Within r2SCAN+rVV10, the etch step (*Si)2(*SiF)SiF + HF(g) → (*Si)2SiF2 + *SiHF (HF breaking the Si-Si dimer bond) on Si(100) 2×1 with both atoms of every dimer bearing one F (A = 1.18 nm² per surface cell) (remark: not checked against measurements) is found to have a pre-reaction adsorption energy, negative for a bound state of -0.34 eV and an energy of reaction, separated reactants to product of -1.69 eV.
Within rev-vdW-DF2//r2SCAN+rVV10, the etch step (*O)2SiF2 + H2(g) → (*O)SiHF2 + *OH (H2 breaking the Si-O back bond) on geminal-silanol-terminated α-quartz SiO2(0001) (9.7 OH nm⁻²) (1.44 nm² slab model) (remark: not checked against measurements) is found to have a pre-reaction adsorption energy (negative = favorable) of -0.08 eV, a relative energy of the product (separated reactants = 0) of 0.99 eV and a ΔE_r for the best of the sites examined (separated reactants to product) of 0.84 eV.